According to optB88-vdW//rev-vdW-DF2, the elementary step CHCCHC* → 2CHC* on the Ir(100) surface (remark: not checked against measurements) has an energy of reaction with all species adsorbed separately of -0.22 eV.